Simulation summary

Task: estimate the HSE06+TS (on r2SCAN+U+rVV10's structures, with its gain from restacking) result for monoclinic Co3Si4O10Cl2 in #12 (scheme: MBD-FI, parts: layers).
Answer: exfoliation energy in HSE06+TS 23.4 meV/Å²

Q: What does HSE06+TS (on r2SCAN+U+rVV10's structures) give for triclinic MnSi2O6 in #2 (scheme: MBD-FI, parts: layers)?
A: The exfoliation energy in HSE06+TS is 22.9 meV/Å².

Task: estimate the HSE06+TS (on r2SCAN+D4's structures) result for monoclinic ScTe3 in #11 (scheme: MBD-FI, parts: layers).
Answer: exfoliation energy in HSE06+TS 24.7 meV/Å²

Q: What does HSE06+TS (on r2SCAN+U+rVV10's structures) give for monoclinic HgCo3Si4O11Cl2 in #8 (scheme: MBD-FI, parts: layers)?
A: The exfoliation energy in HSE06+TS is 16.2 meV/Å².

Q: What does HSE06+TS (on r2SCAN+rVV10's structures) give for monoclinic Mg2In2Se5 in #6 (scheme: MBD-FI, parts: layers)?
A: The exfoliation energy in HSE06+TS is 30.7 meV/Å².

Q: What does HSE06+TS (on r2SCAN+rVV10's structures) give for BeSnF4 in R3 (scheme: MBD-FI, parts: layers)?
A: The exfoliation energy in HSE06+TS is 75.4 meV/Å².

Q: What does HSE06+TS (on r2SCAN+U+rVV10's structures) give for monoclinic Mn(AsF6)2 in #4 (scheme: MBD-FI, parts: layers)?
A: The exfoliation energy in HSE06+TS is 7.5 meV/Å².

Task: estimate the HSE06+TS (on r2SCAN+D4's structures) result for rhombohedral Sc6TaTe7I7 in #155 (scheme: MBD-FI, parts: layers).
Answer: exfoliation energy in HSE06+TS 16.4 meV/Å²

Q: What does HSE06+TS (on r2SCAN+rVV10's structures) give for CdPd2Te6 in R-3 (scheme: MBD-FI, parts: layers)?
A: The exfoliation energy in HSE06+TS is 41.1 meV/Å².

Task: estimate the HSE06+TS result for PdPt2RhSe4I2F2 in P1 (scheme: MBD-FI, parts: layers).
Answer: exfoliation energy in HSE06+TS 12.0 meV/Å²